{"compound": "tetragonal Cr2LaP2(101)", "space_group": "I4/mmm, #139", "system": "10.7 Å thick film", "method": "DFT (r2SCAN)", "remark": "doubtful", "work function [eV]": 4.2}
{"compound": "tetragonal Al2Co3W(110)", "space_group": "P4/mmm, #123", "system": "3.9 Å thick film", "method": "hybrid DFT (HSE06)", "remark": "doubtful", "work function [eV]": 4.6}
{"compound": "C49 HfGe2(100)", "system": "5.7 Å thick film", "method": "hybrid DFT (HSE06)", "remark": "doubtful: the cell's symmetry or starting geometry may have kept it from a lower structure", "work function [eV]": 4.5}
{"compound": "orthorhombic Ru5Nb(100)", "space_group": "Cmmm, #65", "system": "7.6 Å thick film", "method": "DFT (r2SCAN)", "work function [eV]": 4.5}